Simulation summary

crystal; space group; case; theory; remark; result
rhombohedral Pd2 Sc3; R-3; Lu substituting for Sc (10-fold site), 1 in 18; HSE12s; -; density of states within about 0.4 eV of the Fermi level 0.817 states/eV per atom
Sr2Cu; I4/mcm; (101) surface, 10.3 Å film; HSEsol; doubtful: it includes the strain energy of another functional's geometry; surface energy 0.40 J/m²
Zr2TiPdTe8; Pm; -; DFT-HSE06; doubtful: it includes the strain energy of another functional's geometry; energy of formation -0.80 eV per atom
C15 TiCr2; -; -; SOGGA; -; density of states within about 0.4 eV of the Fermi level 0.646 states/eV per atom
tetragonal ordered Ga0.2Al0.8P0.4As0.6; I-4m2; (100) face, 5.9 Å film; DFT-HSE06; -; "mean distance to the nearest neighbour 2.393 Å; distance between the film's outermost nuclei 4.447 Å; shortest distance between two atoms 2.337 Å"
Sr2CaPt8Pd; C2/m; neutral Pt vacancy (6-fold site), 36-atom cell, from the pure elements; DFT-r2SCAN; -; defect formation energy 0.71 eV
orthorhombic ordered Sc0.8Ga0.2N; Immm; (010) face, 8.9 Å film; DFT-PBEsol; -; calculated band gap 0.47 eV
tetragonal ordered Hf0.5Zr0.5Ag; P4mm; -; DFT-r2SCAN; -; energy of formation -0.12 eV per atom